{"compound": "Ru at the Mo(110)/α-Al2O3(0001) coincidence interface with Al-terminated α-Al2O3", "system": "ground-state solute site, one solute per 0.77 nm² of interface, lattice-matched at 11:4 surface cells with a 7.1° twist, Al2O3 strained by 2.4% and -3.9%", "method": "r2SCAN", "remark": "an idealized interface, with no sites tried inside the Al2O3", "minimum Ru-Mo distance from the solute [angstrom]": 2.66, "minimum Ru-Al distance from the solute [angstrom]": 2.82, "Bader charge of the ruthenium solute [e]": -1.20, "ruthenium solute atomic volume from Voronoi analysis [Å3]": 16.9}
{"compound": "Ru at the Σ11 (332)[1-10] symmetric tilt grain boundary in bcc Mo", "system": "most energetically favourable site, 1 impurity atom per 0.93 nm²", "method": "r2SCAN", "minimum Ru-Mo distance from the solute [angstrom]": 2.52, "Bader charge of the ruthenium solute [e]": -0.94, "ruthenium solute atomic volume from Voronoi analysis [Å3]": 15.3}